First-principles data

Task: estimate the PBEsol result for Ba2Zn7Al (P-4m2, No. 115).
Answer: N(E) within ~0.2 eV of E_F 0.693 states/eV per atom

Task: estimate the PBEsol+SOC result for USiS (P4/nmm, No. 129) (biaxial ε_∥ = +1.6%, (001) plane).
Answer: N(E) within ~0.2 eV of E_F 1.686 states/eV per atom, maximum atom-resolved spin moment 1.238 Bohr magnetons and maximum magnitude of the site-projected orbital moment 1.609 Bohr magnetons

Q: What does WC give for Hf6PtAl2 (P-62m, No. 189) (+1.6% [1-100] uniaxial strain)?
A: The N(E) within ~0.2 eV of E_F is 0.872 states/eV per atom.

Task: estimate the v2-sregTM result for titanium ditelluride (P6_3/mmc, No. 194).
Answer: N(E) within ~0.2 eV of E_F 0.428 states/eV per atom